DFT results

| compound | space group | case | theory | remark | E_f [eV] |
|---|---|---|---|---|---|
| Sr3Mg4Y | P4/mmm | neutral Sr-on-Y antisite, 32-atom cell, from the pure elements | r2SCAN | - | 0.2 |
| Zr6CoCl15 | Im-3m | neutral interstitial copper, 44-atom cell, from the pure elements | MACE-MPA-0+D3(BJ) (machine-learned potential) | - | 1.6 |
| Al2Te2ClBr | Cm | neutral chlorine monovacancy, 36-atom cell, from the pure elements | r2SCAN | doubtful: it includes the strain energy of another functional's geometry | 3.5 |
| In5Al3P7As | R3m | neutral arsenic antisite on the phosphorus site (site 2 of 7), 64-atom cell, from the pure elements | PET-OMat-S (machine-learned potential) | - | 0.2 |
| Ba2MnZn2As2O2 | I4/mmm | neutral barium antisite on the manganese site, 36-atom cell, from the pure elements | PBEsol | - | -1.3 |
| Ta2Mn | I4/mmm | neutral manganese monovacancy, 27-atom cell, Ta-rich | PET-MAD-S 1.6 (machine-learned potential) | - | 1.8 |
| Sc8PdCu2 | C2/m | neutral copper antisite on the scandium site (site 1 of 4), 33-atom cell, from the pure elements | PET-OMat-S (machine-learned potential) | - | 0.2 |
| IrNi3Si4 | R3 | neutral nickel monovacancy, 32-atom cell, from the pure elements | PBEsol | - | 1.1 |
| V3Ag2SbS6 | P-62m | neutral vanadium monovacancy, 36-atom cell, from the pure elements | PET-OMat-S (machine-learned potential) | - | 4.6 |
| MgPb2SnTe4 | P2/m | neutral interstitial lithium, 32-atom cell, from the pure elements | PBEsol | - | -0.3 |
| HfTa2Nb5N8 | P1 | neutral N vacancy (site 7 of 8), 32-atom cell, from the pure elements | SCAN+rVV10 | doubtful: it includes the strain energy of another functional's geometry | 3.5 |
| Nb2CN | Cmc21 | neutral carbon antisite on the nitrogen site, 32-atom cell, from the pure elements | PET-MAD-S 1.6 (machine-learned potential) | - | 2.1 |
| Nb5SnGe2 | Fmmm | neutral germanium monovacancy (site 1 of 2), 32-atom cell, from the pure elements | PET-OMAD-S (machine-learned potential) | - | 3.0 |
| Mg3Au2Zn2 | Cmmm | neutral interstitial hydrogen, 28-atom cell, from the pure elements | HSE06 | doubtful: it includes the strain energy of another functional's geometry | 0.6 |
| VNbCSn | P-6m2 | neutral vanadium monovacancy, 32-atom cell, from the pure elements | HSE06 | doubtful: it includes the strain energy of another functional's geometry | 2.4 |
| SrAg4Ge2 | P2/m | neutral interstitial oxygen, 28-atom cell, from the pure elements | HSE06 | doubtful: it includes the strain energy of another functional's geometry | -1.3 |
| Y3PdCu2 | P4/mmm | neutral Y vacancy (next to 4 Cu and 4 Pd), 24-atom cell, from the pure elements | HSE06 | doubtful: it includes the strain energy of another functional's geometry | 2.3 |
| Hf2Zr4CN5 | Pmmm | neutral zirconium monovacancy (site 1 of 3), 48-atom cell, from the pure elements | r2SCAN | doubtful | 4.0 |
| Ti3TaPt2Al6 | Imm2 | neutral Al vacancy (site 2 of 6), 24-atom cell, from the pure elements | MACE-MPA-0 (machine-learned potential) | - | 2.0 |
| BaAu2O2 | I41/amd | neutral gold monovacancy, 30-atom cell, from the pure elements | TM | doubtful: it includes the strain energy of another functional's geometry | 0.9 |
| TaW5Mo2 | Pbam | neutral tungsten antisite on the tantalum site, 32-atom cell, from the pure elements | r2SCAN+SOC | doubtful: it includes the strain energy of another functional's geometry | 0.5 |
| GaAlAsSb | P-4m2 | neutral aluminum monovacancy (next to 4 Sb), 32-atom cell, from the pure elements | BEEF-vdW | doubtful: it includes the strain energy of another functional's geometry | 1.6 |
| MgCdZn2O4 | I-42m | neutral magnesium antisite on the zinc site, 32-atom cell, from the pure elements | LDA | - | -2.4 |
| SnPt2S2Se4 | P3m1 | neutral Se vacancy (site 4 of 4), 36-atom cell, from the pure elements | r2SCAN+D3(BJ)-ATM | doubtful: it includes the strain energy of another functional's geometry | 2.0 |